Simulation summary

| Compound | Space group | experiment | Functional | Remark | Calculated energy band gap [eV] |
|---|---|---|---|---|---|
| CdAl$_{4}$Sb$_{4}$S | Imm2, no. 44 | - | HSE06 | - | 1.74 |
| ordered Ta$_{0.5}$Nb$_{0.5}$O$_{2}$ | I4$_{1}$/a, no. 88 | - | HSE06 | - | 1.45 |
| NdNi2Sb2 | I4/mmm, No. 139 | - | r2SCAN | 4f levels left out | 0.00 |
| BaSrTa$_{2}$O$_{7}$ | Immm, no. 71 | - | G0W0 with spin-orbit coupling | - | 4.22 |
| SbSe$_{2}$ | C2/m, no. 12 | - | r²SCAN+rVV10 | - | 0.89 |
| Zr$_{3}$Mn$_{2}$Ga$_{6}$ | Pmmn, no. 59 | - | r2SCAN | - | 0.00 |
| rutile HfO$_{2}$ | - | HfO2 (amorphous): band gap 5.7 eV (electron energy loss spectroscopy) | HSE06 | - | 5.65 |
| Zn32O16TeS15 | I-4 | - | r²SCANh | - | 2.10 |
| MnCl$_{2}$ | P$\bar{3}$m1, no. 164 | - | HSE06 | - | 5.23 |
| As$_{2}$Te$_{3}$ | P2$_{1}$/c, no. 14 | band gap 1.0 eV | HSE06 | - | 1.10 |
| Ca$_{3}$NiZr$_{4}$(AsO$_{4}$)$_{8}$ | Fmm2, no. 42 | - | B3LYP | - | 5.35 |
| CsYF$_{4}$ | Cmcm, no. 63 | - | an optimally tuned hybrid with spin-orbit coupling | - | 11.37 |